Simulation summary

unsupported (101) nanosheet comprising 8 cationic layers of t-HfO2 (P42/nmc), indexed on a 3.6 × 3.6 × 5.2 Å cell, with 4 × (O replaced by 2 F) on each face per 45 Å² cell; LDA on r2SCAN+rVV10 geometries (remark: not checked against measurements); bulk energy difference ΔE, parent phase minus monoclinic (P21/c) phase: 114.6 meV per cation
extra Cu atom in organosilicate glass (SiCOH) with one methyl group to three Si, charge +2, Fermi level at mid-gap, mean over cells' lowest sites; HSE06 on r2SCAN geometries (remark: not checked against measurements; the glass is a bond-switching model); insertion energy relative to an isolated Cu atom: 1.54 eV
Zn substituting for Al at the Σ5 (310)[001] symmetric tilt grain boundary in CsCl-type RuAl, 3.55 solute atoms per nm²; LAK + Landauer transport (remark: the same calculation in r2SCAN missed its lab check on pure metals' clean boundaries; may not be converged); ΔγGB (specific resistance change from the clean GB): 0.23 fΩ m²; area-normalized resistance: 2.79 fΩ m²; mean electron reflection probability: 78.4 %; Landauer conductance per unit area: 0.2806 ×10¹⁵ S/m²
indium gallium zinc oxide [R3m, No. 160], N dopant on an O site (N_O), ordered model, (3 Ga + 1 Zn)-coordinated O site, charge -1, no free-carrier scattering, 1e20 defects/cm³, averaged over directions; PBEsol (partly with r2SCAN force constants) + T-matrix and Boltzmann transport (remark: the same calculation in r2SCAN missed its lab check on dopants that give free carriers; the real, disordered material conducts heat much less well); κL (300 K, defect mass perturbation only): 23.2 W/(m·K)
amorphous SiO2 film surface with an areal OH density of 4.1/nm², reaction O-H* + Ru(acac)2(CO)2 → O-Ru(acac)(CO)2* + Hacac (Ru(acac)2(CO)2 = bis(acetylacetonato)dicarbonylruthenium), 1.45 nm² cell, gas at 10 Pa; transition-state theory on ωB97M-V//r2SCAN+rVV10 (remark: r2SCAN+rVV10 missed its lab check on sticking probabilities; an approximate top, which may be no true saddle; crowded by its periodic images; one patch of a glass that a learned potential made; the saddle may be that of another motion; the slab has a lower form); Arrhenius Ea of the reaction from the adsorbed state at 250 °C: 1.11 eV; log10 of the first-order rate constant for reaction of the adsorbed species, in s⁻¹, at 250 °C: 1.8; log10(k_−1/s⁻¹) for the reverse step at 250 °C: 6.2; log10(r_fwd / s⁻¹) per site at 250 °C, reverse reaction neglected: -2.0
N adatom on Cl-terminated Si(111) (one Cl per top-layer Si atom), coverage 0.87 per nm²; r2SCAN+rVV10 (remark: not checked against measurements; a bond of the surface opens); adsorption energy (negative if bound): -3.96 eV; ΔE_ads relative to ½ N2(g): 0.83 eV
amorphous In-Ga-Zn oxide (In:Ga:Zn = 1:2:1), O atom (bonded to 2 In, 1 Ga and 1 Zn at 1.93 to 2.27 Å), defect-free, quenched sample 2; r2SCAN with semicore states (remark: such values missed their lab check; a learned potential made the glass); C_Q (e²qQ/h) of ¹⁷O: -1.93 MHz
HCOOH adsorption complex on O-terminated TiN(111), with the O overlayer continuing the N sublattice at 1 ML and one third of its atoms bonded to H, coverage 1.08 per nm², intact; rev-vdW-DF2 (remark: not checked against measurements; an idealized termination); adsorption energy (negative if bound): -0.88 eV
hexagonal lanthanum oxide [P-3m1, No. 164], diffusion of interstitial Ni, path: the lowest for long-range travel within one plane, charge 0; DFT (r2SCAN) (remark: not checked against measurements); migration energy: 0.69 eV; activation volume for migration (positive when the barrier increases with pressure): -3.7 Å³; strain derivative of the migration barrier for biaxial strain in the (001) plane (tensile positive): 152 meV/%; (∂Em/∂ε)_min over orientations, uniaxial stress along [100], tension positive: 2 meV/%; upper limit over orientations of the slope of hopping barrier versus tensile strain, uniaxial loading along [100]: 59 meV/%
surface reaction CHCHCHCHCCH(ads) + O(ads) → CHCCHCHCCH(ads) + OH(ads) on Mo(111); harmonic transition-state theory on RPBE//rev-vdW-DF2; log10 of the forward rate coefficient in s⁻¹ per surface site at 200 °C, for unit coverages of the reactants: 0.3; log10 of the forward rate coefficient in s⁻¹ per surface site at 300 °C, for unit coverages of the reactants: 2.5; log10 of the forward rate coefficient in s⁻¹ per surface site at 400 °C, for unit coverages of the reactants: 4.1; log₁₀(k_−1/s⁻¹), reverse step, per site with θ = 1 for each reacting adsorbate, T = 300 °C: -1.7
gas-phase reaction InEt2(hmds) + NH3 → InEt(NH2)(hmds) + C2H6, hmds: bis(trimethylsilyl)amido; CCSD(T)//PBE0-D3(BJ) (remark: not checked against measurements); enthalpy of reaction at 298 K: -37.8 kJ mol⁻¹
gaseous RhCl, name: rhodium monochloride; binary-encounter-Bethe (BEB) theory on Hartree-Fock orbitals with an ωB97M-V threshold (remark: not checked against measurements; Hartree-Fock's electronic state may differ from DFT's); Maxwellian electron-impact ionization rate coefficient at Te = 2 eV: 4e-16 m³/s; Maxwellian electron-impact ionization rate coefficient at Te = 3 eV: 2.9e-15 m³/s; Maxwellian electron-impact ionization rate coefficient at Te = 5 eV: 1.6e-14 m³/s; Maxwellian electron-impact ionization rate coefficient at Te = 10 eV: 7.5e-14 m³/s
hafnon (hafnium silicate), H–N defect pair (H_i–N_O), charge -1, spin 1/2, about C1 symmetry, nucleus: O with 1 Si at 1.61 Å and 2 Hf at 2.18 Å, 2.18 Å from the atom with the most spin; DD-PBE0 on HSE06 geometries (remark: this charge is never the stable one; the sign means little, as η is near 1); eQV_zz/h at the ¹⁷O nucleus: -2.74 MHz
gaseous AlMe(NCO)⁻, singlet, anion of: (isocyanato)(methyl)aluminium; ωB97X-D3(BJ); zero-point energy: 1.283 eV; ω_min (harmonic): 48 cm^-1; highest ν_harm: 3083 cm^-1
diamond-cubic germanium, Ir on a lattice site (Ir_Ge), with the pure elements as reservoirs; rev-vdW-DF2 with HSE06 band edges (remark: an unsure finite-size correction; not checked against measurements); defect formation energy E^f for a mid-gap Fermi level: 0.86 eV; equilibrium charge state for a mid-gap Fermi level: 0.00 e
clean silicon (001) surface with a 2×1 reconstruction, reaction NH3(g) → NH2* + H* (dissociative adsorption; NH2 goes to the Si atom and H to the Ge atom) at neighbouring atoms of two dimers in one row (bare Si and bare Ge), 2.36 nm² cell; r2SCAN+rVV10 (remark: not checked against measurements; the adsorbed state is at another site); adsorption energy prior to reaction, negative for binding: -1.69 eV
clean Cu(111), reaction CoCp2 → Co(C5H5)* + C5H5* (CoCp2 = bis(cyclopentadienyl)cobalt) at a full inhibitor layer of acetylacetone (enol) (bound by Hacac → C5H7O2* + ½ H2; 2.7 per nm²), less one molecule per cell,, 1.48 nm² cell; rev-vdW-DF2//r2SCAN+rVV10 (remark: not checked against measurements; an unconfirmed saddle; the inhibitors move aside, over an unknown barrier); saddle-point energy relative to the isolated reactants: 0.88 eV; Ea from the adsorbed state: 1.93 eV; ΔETS, inhibited minus uninhibited surface, each at its best site: 0.14 eV
amorphous InGaZnO_x (In/Ga/Zn molar ratio 4/1/1), mean spectrum of 32 random O atoms, defect-free, 1 eV broadening, energy scale calibrated to ZnO's measured peak; r2SCAN with half a core hole (remark: not checked against measurements; a learned potential made the glass); peak absorption cross section at the oxygen K edge (1st peak out of 2): 0.92 Mb; maximum cross-section σ_max of O K-edge absorption peak 2 of 2: 0.94 Mb
the gas-phase dissociative ionization e⁻ + Ta(NtBu)Cl → Ta(NtBu) + Cl⁺ + 2 e⁻; PBE0-D3(BJ)//ωB97X-D3(BJ) (remark: not checked against measurements); thermodynamic threshold energy at 0 K: 17.59 eV
amorphous In-Ga-Zn oxide (In:Ga:Zn = 2:2:1), Zn atom (bonded to 4 O at 1.88 to 2.12 Å), defect-free, quenched sample 2; DFT (r2SCAN) (remark: such values missed their lab check; a learned potential made the glass; the sign means little, as η is near 1); QCC C_Q for Zn-67: 22.6 MHz; EFG asymmetry parameter η: 0.99
second transition state in the aqueous cleavage of the Si-C bond of SiF3-CH(SiH3)2 (a cluster model of SiC or SiCO) by F⁻, 3 further explicit waters, etchant at 1 mol/L, associative path; at this point: Si-C breaks and H transfer; ωB97M-V/SMD//B3LYP-D4; Wiberg bond index of the Si–C bond to the leaving group: 0.22; central Si atomic charge (IAO): 2.00 e; IAO atomic charge on the departing C atom: -1.32 e
niobium–rhenium neutral-atom pair in isolation, lowest electronic state found, relative to the separate atoms; scalar-relativistic ωB97M-V (remark: not checked against measurements; lacks spin-orbit coupling, which matters here); potential energy of interaction with the atoms 1.8 Å apart: -1.763 eV; potential energy of interaction with the atoms 2 Å apart: -2.840 eV
disilicon dinitride oxide [Cmc2_1, No. 36], O vacancy (V_O), net spin 1 μB at charge +1 and 0 μB at charge 0; hybrid DFT (HSE06) (remark: one charge is never the lowest (negative U); such values missed their lab check); relaxation energy in charge state +1, from the equilibrium geometry of charge state 0: 1.25 eV; Huang–Rhys factor in charge state +1, starting from the geometry of charge state 0: 33; effective mode energy in charge state +1, one-dimensional +1/0 configuration coordinate: 33 meV; relaxation energy in charge state 0, from the equilibrium geometry of charge state +1: 1.84 eV; Huang–Rhys factor in charge state 0, starting from the geometry of charge state +1: 36; effective mode energy in charge state 0, one-dimensional +1/0 configuration coordinate: 47 meV
amorphous Ga-Zn-O with Ga:Zn = 1:5, Zn atom (bonded to 4 O; 3.75 Å from the defect) at an O vacancy holding one H (charge -1; as H on metal; the missing O was bonded to 4 Zn; nearest metals Zn at 1.4 Å, Zn at 1.6 Å, Zn at 1.8 Å, Zn at 2.2 Å and Zn at 3.6 Å); HSE06 on r2SCAN geometries (remark: such values missed their lab check; a learned potential made the glass; metals trap two of the electrons, and in HSE06 such forms are almost never as stable as charge +1; the sign means little, as η is near 1); QCC C_Q for Zn-67: 26.1 MHz